Simulation summary

triclinic GaCd2LiSe3S (space group P1, No. 1) by HSE06 hybrid DFT → calculated E_g 1.98 eV
orthorhombic Ti4CdCaO8 (space group Amm2, No. 38) by MACE-MPA-0 (machine-learned potential) → enthalpy of formation -2.82 eV atom⁻¹
orthorhombic monobromosilane (SiH3Br) (space group Cmc2_1, No. 36) by PBEsol+D3(BJ) (remark: without LO-TO splitting) → ω_max(Γ) 2199 cm^-1
Nb4Al (space group Fmmm), -1.5% uniaxial strain along [001] by DFT (PBEsol) → calculated E_g 0.00 eV